First-principles data

Crystal  Symmetry  System  Method  Remark  Result
beta-Ga2O3  C2/m  Ba on Ga's site, tetrahedral Ga site, charge -1, no free-carrier scattering, averaged over directions  r2SCAN + T-matrix and Boltzmann transport  this method missed its lab check on dopants that give free carriers; the defect's scattering is probably a little low  lattice heat conductivity for 1 × 10¹⁷ defects per cubic centimetre at room temperature 18.7 W/mK; κL at room temperature with 1 × 10¹⁸ defects/cm³ 18.4 W/mK; κL at room temperature with 1 × 10¹⁹ defects/cm³ 16.6 W/mK; κph (T = 300 K, N_def = 1 × 10²⁰ cm⁻³) 10.9 W/mK; phonon thermal conductivity at room temperature and a defect density of 1 × 10²¹ cm⁻³ 4.64 W/mK
zinc-blende Ge₀.₅Si₀.₅  F4̄3m  Auᵢ, ordered host, 1×10²⁰ defects per cm³ in charge state +1, excluding free-carrier scattering  r2SCAN + T-matrix and Boltzmann transport  this method missed its lab check on dopants that give free carriers; may not be converged in the phonon mesh; the real, disordered material conducts heat much less well; rough, as an atom is too loosely held to be harmonic  lattice thermal conductivity at room temperature with a boundary scattering length of 20 nm 6.82 W/mK; lattice thermal conductivity at room temperature with a boundary scattering length of 100 nm 11.9 W/mK; lattice thermal conductivity at room temperature with a boundary scattering length of 1000 nm 16.8 W/mK
β-trisilicon tetranitride  -  As_N, Wyckoff 6h N site, charge state -2, off-centre As, phonon–carrier scattering neglected, nd = 1×10²⁰ cm⁻³  HSE06 (partly with r2SCAN force constants) + T-matrix and Boltzmann transport  the same calculation in r2SCAN missed its lab check on dopants that give free carriers; the defect's scattering is probably a little low; may not be converged in the phonon mesh; this method makes the pure crystal's conductivity far too high  in-plane (⊥ c) lattice thermal conductivity at room temperature 52.8 W/mK; κL ∥ c at room temperature 81.0 W/mK
ZnInGaO4  R3m  Mn on Zn's site, ordered model, charge +1, 4 unpaired electrons, no free-carrier scattering, 1e20 defects/cm³, averaged over directions  PBEsol (partly with r2SCAN force constants) + T-matrix and Boltzmann transport  the same calculation in r2SCAN missed its lab check on dopants that give free carriers; the defect's scattering is probably a little low; leaves out scattering by the defect's spin or reorientation; the real, disordered material conducts heat much less well  lattice thermal conductivity at room temperature with defect scattering from force-constant changes only 20.3 W/mK